First-principles data

r2SCAN on HSE06 geometries run on wurtzite aluminium nitride, aluminum-site nickel, charge -2, spin 1/2, about Cs symmetry, nucleus: Al with 4 N at 1.82 to 1.93 Å, 3.05 Å from the atom with the most spin (remark: the isotropic part lacks core polarization) finished: isotropic ²⁷Al hyperfine coupling a = -3.84 MHz, axial ²⁷Al hyperfine coupling b (A∥ = a + 2b) = 0.79 MHz